{"formula": "In₂Ga₃N₂As₃", "sg": "Imm2, #44", "xc": "r2SCAN", "remark": "without LO-TO splitting", "highest-frequency Γ mode without LO–TO splitting [cm^-1]": 460}